Crystal	Symmetry	Case	Functional	Remark	Result
reaction AlH(Cp)* → AlH* + (Cp)* on Al/Ir-terminated IrAl(110)	-	-	harmonic transition-state theory on optB88-vdW//rev-vdW-DF2	the same calculation in rev-vdW-DF2 missed its lab check on barriers; only an estimate, as no saddle converged	log10 of the forward rate constant in s⁻¹ (200 °C) 6.6; log10 of the forward rate constant in s⁻¹ (300 °C) 7.9; log10 of the forward rate constant in s⁻¹ (400 °C) 8.7; log10 of the backward rate constant in s⁻¹ (300 °C, per site at unit coverages) 7.7
gas-phase dissociative ionization e⁻ + GaH2(OMe) → GaH(OMe)⁺ + H + 2 e⁻	-	-	ωB97M-V//ωB97X-D3(BJ)	not checked against measurements	thermochemical threshold energy at 0 K 10.42 eV
AlH(CH3)2 adsorbed on Al/Rh-terminated RhAl(110)	-	-	RPBE//rev-vdW-DF2	the same calculation in rev-vdW-DF2 missed its lab check; a bond is so stretched that an adsorbate may be little more than its pieces	adsorption energy (negative if bound) -1.69 eV; formation energy (against Al(s), CH4(g) and H2(g)) 0.12 eV
macedonite (PTO)	-	Sn substitutional on Ti (Sn_Ti)	HSE06	a further charge may be stable	only stable charge 0.00 e
hydrogen interstitial (H_i) in low-density amorphous InGaZnO4, density 5.24 g/cc	-	averaged over sites	HISS + transition-state theory with r2SCAN prefactors	a learned potential made the glass; not checked against measurements; in r2SCAN it would probably ionise first at some sites	log10 of the lowest-barrier hop's rate per second (charge -1, H moves among the metals, at 100 °C) 2.6; log10 of the lowest-barrier hop's rate per second (charge -1, H moves among the metals, at 250 °C) 5.6; log10 of the lowest-barrier hop's rate per second (charge -1, H moves among the metals, at 400 °C) 7.2
Mo(110), with half a layer of O in threefold hollows (2×1)	-	F atom (in F3S; bonded to S; F-S 1.55 Å; one of 2 alike) of reacted SF6 (split into F3S (on O) and 3 × F (on Mo)), coverage 0.89 per nm²	PBEsol ΔSCF on r2SCAN+rVV10 geometries	its lab check passed, but had no case like this; other products may be lower	core-level F 1s binding energy (from the Fermi level, calibrated to one measured line) 687.22 eV
ruthenium metal	P63/mmc, hexagonal	(0001) cleavage through a layer of substitutional Sc on Ru sites, Sc areal density 3.95 nm⁻², i.e. 1 per 4 in-plane primitive cells, uncharged cell, interlayer spacing 2.13 Å at the cut	RPBE on rescaled r2SCAN geometries	not checked against measurements	change in the rigid work of separation per Sc atom (from the pure crystal's) -0.75 eV; peak traction (in rigid separation, estimated at r2SCAN's peak opening) 30.6 GPa; relative change in the peak traction (from the pure crystal's, estimated at r2SCAN's peak opening) -12.5 %
fourth transition state in the aqueous cleavage of the Si-N bond of Si(NH2)3-N(SiH3)2 (a cluster model of silicon nitride) by HF with acetic acid	-	3 further explicit waters, etchant at 1 mol/L, its parts already together, associative path; at this point: H transfer	B3LYP-D4/C-PCM	-	Si-N distance (bond to the leaving group) 1.825 Å; magnitude of the imaginary frequency 612 cm-1
reaction HiPr-amd* → iPr-amd* + H* on Al/Co-terminated CoAl(110)	-	HiPr-amd: N,N'-diisopropylacetamidine, iPr-amd: N,N'-diisopropylacetamidinate	harmonic transition-state theory on r2SCAN+rVV10//rev-vdW-DF2	the same calculation in rev-vdW-DF2 missed its lab check on barriers; the program warned about an electronic state; the slab's lower magnetic state isn't used	log10 of the forward rate constant in s⁻¹ (200 °C) 7.2; log10 of the forward rate constant in s⁻¹ (300 °C) 8.2; log10 of the forward rate constant in s⁻¹ (400 °C) 9.0
Mg-decorated Σ13 [001](320) symmetrical tilt boundary in fcc copper	-	substitutional solute on the Cu site, 1.45 atoms nm⁻²	PBEsol + Landauer transport	the same calculation in r2SCAN missed its lab check on pure metals' clean boundaries; may not be converged	specific resistance added to the clean boundary's 0.015 fΩ m²; specific resistance 0.131 fΩ m²; mean electron reflection probability 13.3 %; Landauer conductance per area 1.012 ×10¹⁵ S/m²
monoclinic hafnia	-	interstitial W (W_i), charge +3, spin 1/2, about C1 symmetry, nucleus: W with 7 O at 2.03 to 2.28 Å and 1 Hf at 2.52 Å, part of the defect and with the most spin	PBEsol on HSE06 geometries	transition-metal guests' couplings missed their lab check; much of the isotropic part may be the PAW potential's error; the PAW potential made test molecules' isotropic parts too large; the orbital term is left out, and may be large; the isotropic part lacks core polarization	isotropic ¹⁸³W hyperfine coupling a 5.37 MHz
polar orthorhombic (Pca21) Hf0.5Zr0.5O2 with Gd on 6.25% of the cation sites and compensating vacancies on 1.56% of the O sites	-	clamped to the polar phase's (111) plane at +1% biaxial strain, in its own lowest orientation, one quasi-random Hf15Zr15Gd2O63 cell	PBEsol	not checked against measurements	energy relative to the polar Pca21 film 0.0 meV per formula unit
non-crystalline SiO2 carrying 4.1 OH per nm² of surface	-	C atom (in C5H9N2, which has no bond to the surface; bonded to 3 H and N; one of 2 alike) of reacted 1,3-dimethylimidazol-2-ylidene (turned into C5H9N2 (with H from the slab, with no bond to the surface)), adsorption density 0.69 nm⁻²	HSE06 ΔSCF on r2SCAN+rVV10 geometries	its lab check passed, but had no case like this; one small patch, and a learned potential made the glass; the surface is metastable, as it has a lower form; other products may be lower	core-level C 1s binding energy (from the vacuum level of the adsorbate-free surface, calibrated to one measured line) 292.25 eV
GaN (wurtzite), Sr content 4.17% and Ti content 4.17% of cation sites	-	fully relaxed Ga44Sr2Ti2N48 supercell, one special quasi-random structure	r2SCAN+rVV10	-	mean Born effective charge of Ga (perpendicular to c) 2.67 e; mean Born effective charge of Ga (along c) 2.80 e; mean Born effective charge of Sr (perpendicular to c) 2.32 e; mean Born effective charge of Sr (along c) 2.41 e; mean Born effective charge of Ti (perpendicular to c) 3.34 e; mean Born effective charge of Ti (along c) 3.85 e
oxidation of the Ge–H bond in the SiGe cluster model Ge(SiH3)(OH)2–H by HO2⁻ in water	-	oxidation by a one-step mechanism, 1 mol dm⁻³ etchant, 3 explicit water molecules added	LC-ωPBE-D3(BJ)/SMD//B3LYP-D4	this method missed its lab check; ωB97M-V's barriers for Ge and SiGe are far above those from measured etch rates	Gibbs energy barrier at 25 °C (largest rise from the reactants or any minimum reached first) 126.6 kJ/mol; log10 of the Eyring rate per bond in s⁻¹ (25 °C, 1 mol/L of etchant) -9.4
HfNiSi	Pnma, orthorhombic	at the r2SCAN equilibrium geometry, lattice constants ordered b < a < c	LAK + Boltzmann transport with a constant mean free path	not checked against measurements	transverse orbital magnetoresistance Δρ/ρ (averaged over three axes, with field times mean free path at 100 T nm) 4.3 %; transverse orbital magnetoresistance Δρ/ρ (averaged over three axes, with field times mean free path at 1000 T nm) 140 %; longitudinal orbital magnetoresistance Δρ/ρ (averaged over three axes, with field times mean free path at 100 T nm) 1.4 %; longitudinal orbital magnetoresistance Δρ/ρ (averaged over three axes, with field times mean free path at 1000 T nm) 18 %
aqueous protolytic equilibrium [Ru(C2H3O2)(H2O)5]²⁺ ⇄ [Ru(C2H3O2)(OH)(H2O)4]⁺ + H⁺	-	ligand, in any protonation state: acetate	r2SCAN-D4/SMD//B3LYP-D4 with no outer waters and a literature proton hydration energy	the same calculation in ωB97M-V/SMD missed its lab check; the method's mean absolute error on like measurements is 4.0 log units; a structure keeps a stray imaginary mode	pKa at 25 °C -3.6
the gas-phase dissociative ionization e⁻ + Ir(iPr-amd)(CO)2 → Ir(CO)2⁺ + iPr-amd + 2 e⁻	-	iPr-amd: N,N'-diisopropylacetamidinato	r2SCAN-D4//ωB97X-D3(BJ)	not checked against measurements; a ground state's spin is unsure	thermochemical threshold energy at 0 K 13.03 eV
Be impurity replacing Hf at the 180° DW on (010) in the polar o-phase (Pca2_1) of Hf0.5Zr0.5O2	-	opposite sign of tetragonal distortion in the two domains, no polar-layer offset, local Pbca structure, cations layered along [001], defect of charge -2 at fractional coordinates (0, 0, 0) of the paraelectric parent, wall area 53 Å² per defect, oxygen crosses the cation plane as the wall moves	PBEsol on r2SCAN+rVV10 geometries	not checked against measurements; uncorrected for its images' field, which can attract the wall	barrier for the wall to step through the defect (easier direction) 0.820 eV; barrier for the wall to step through the defect (harder direction) 0.868 eV; highest overall climb for the wall to pass the defect (easier direction) 0.871 eV; highest overall climb for the wall to pass the defect (harder direction) 0.874 eV
hydroxylated α-Al2O3(0001), with 15.3 bridging OH per nm²	-	ordered monolayer of the silanetriol C4H12O3Si (O-H* + R-Si(OH)3 → O-Si(OH)2R* + H2O, R = butyl)	rev-vdW-DF2	this kind of calculation missed its lab check; the silanes aren't cross-linked	packing density with the lowest energy per molecule (out of 3.41 and 5.11) 3.41 molecules/nm²
gas-phase dissociative electron attachment e⁻ + Nb(vinyl)Cl4 → NbCl4 + C2H3⁻	-	-	PBE0-D3(BJ)//ωB97X-D3(BJ)	not checked against measurements	thermochemical threshold energy at 0 K 1.45 eV
bulk BaF2	Fm-3m	etch reaction BaF2(s) + 2 PEt3(g) → BaF2(PEt3)2(g)	HSE06-D3(BJ)//r2SCAN+rVV10	only r2SCAN+rVV10 has a lab check's verdict	overall reaction energy per atom removed 2.64 eV
diamond cubic Si	Fd-3m	Ag on Si's site next to interstitial H, net spin 1 μB at charge +1 and 2 μB at charge 0	HSE06	the spin is unsure; such values missed their lab check	emission width at 0 K (electron capture at charge +1) 0.09 eV
reaction [Al(SO4)(H2O)5]⁺(aq) ⇌ [Al(SO4)(OH)(H2O)4](aq) + H⁺(aq)	-	ligand, in any protonation state: sulfate	ωB97M-V/SMD//B3LYP-D4 with no outer waters and a literature proton hydration energy	this method missed its lab check; the method's mean absolute error on like measurements is 4.1 log units	pKa at 25 °C -0.2; standard Gibbs energy of reaction at 25 °C -1.2 kJ/mol
gaseous SiBr⁺	-	singlet, cation of: bromosilylidyne radical	ωB97X-D3(BJ)	-	Hirshfeld charge on the Si atom 0.77 e; Hirshfeld charge on the Br atom 0.23 e
perovskite SrTiO3:Mg,Ta (1 Mg_Ti + 2 Ta_Ti per 4 f.u.)	-	minimum-energy configuration among those sampled, fully optimized, P1 symmetry, a ≤ b ≤ c in pseudocubic notation	PBEsol	the same calculation in PBEsol on the r2SCAN+rVV10 structure missed its lab check	optical permittivity along a 4.97; optical permittivity along b 4.97; optical permittivity along c 5.00
amorphous In-Ga-Zn oxide (In:Ga:Zn = 1:2:1)	-	O atom (of those within 4 Å) whose 1s level changes most at an O vacancy holding one H (charge +1)	HSE06 on r2SCAN geometries	such values missed their lab check; a learned potential made the glass; some sites include a lasting rearrangement of the glass	size of the quadrupole coupling C_Q of ¹⁷O (mean over 12 sites) 4.73 MHz; size of the quadrupole coupling C_Q of ¹⁷O (lowest of 12 sites) 1.72 MHz; size of the quadrupole coupling C_Q of ¹⁷O (highest of 12 sites) 6.80 MHz; scatter (1σ) of the size of the quadrupole coupling C_Q of ¹⁷O (over 12 sites) 1.78 MHz
N_S defect in a free-standing 1T-ZrS2 monolayer	-	-	r2SCAN+rVV10	depends on the cell's size; a lower bound, as the guest's own compounds aren't counted; not checked against measurements	formation energy when neutral (Zr-rich, with N from N2 gas) -0.82 eV; formation energy when neutral (S-rich, with N from N2 gas) 1.77 eV
nickel disilicide	Fm-3m, cubic	unsupported (111) film with a thickness of 0.62 nm, made, atomic layers: 6, termination: Si on Ni (both surfaces), as-cut outer layer spacing: 0.78 Å, adsorbate: H (ordered, top surface), coverage: 8 atoms/nm²	RPBE on rescaled r2SCAN geometries	-	density of states at the Fermi level (per atom of the conductor) 0.580 states/(eV atom)
Na adatom on free-standing monolayer 2H-WSe2	-	-	rev-vdW-DF2	depends on the cell's size; not checked against measurements	formation energy when neutral (from bcc Na) 0.26 eV
oxidation of the Si-Si bond in the silicon cluster model SiH(SiH3)(OH)-SiH3 by H2O2 in aqueous solution	-	with 3 more explicit water molecules and 1 mol dm⁻³ etchant, oxidation in more than one step, not the most favourable route found	DLPNO-CCSD(T)/CBS//B3LYP-D4 plus ωB97M-V/SMD solvation	this method missed its lab check	Gibbs energy barrier at 25 °C (largest rise from the reactants or any minimum reached first) 111.4 kJ/mol
shorted metal-ferroelectric-metal structure of Pca2_1 HfO2(111) with Mo-terminated MoN(0001) as top and bottom electrodes	-	single-domain film of 6 cation layers, sharp interfaces, MoN (NiAs structure) strained to the film lattice, P relative to cubic fluorite	PBEsol with a finer k-mesh on r2SCAN+rVV10 geometries	the same calculation in r2SCAN+rVV10 missed its lab check; the electrode is strained by up to 5.9%; includes any change in the interface's bonding	change in the electron barrier on polarization switching (pointing away from the electrode minus toward it) 0.10 eV